Simulation summary

* AlP (F-43m) with Ge on 1.56% of the P sites (3.8×10²⁰ cm⁻³), periodic array of neutral dopants, at the undoped r2SCAN lattice, site symmetry 3m, no spin-orbit coupling: r²SCAN (remark: not checked against measurements; another form is close in energy, and other methods may prefer it; the valence band edge is ill-defined) calculated mean energy of the second-lowest minority-spin Ge p level in the gap (above the valence band edge) 0.61 eV, calculated bottom of the second-lowest minority-spin Ge p level in the gap (above the valence band edge) 0.49 eV, calculated top of the second-lowest minority-spin Ge p level in the gap (above the valence band edge) 0.76 eV, filling of the second-lowest minority-spin Ge p level in the gap 1.0 %, share on Ge of the second-lowest minority-spin Ge p level in the gap 35 %